First-principles data

r2SCAN+rVV10 predicts that the reaction Mo(cht)(CO)3 → MoC10H8O3* (in which its C bonds to the surface's N; Mo(cht)(CO)3 = tricarbonyl(cycloheptatriene)molybdenum) on clean (100)-oriented TiN surface (surface cell area 1.16 nm²) has a length of the new C-N bond in the product of 1.40 Å.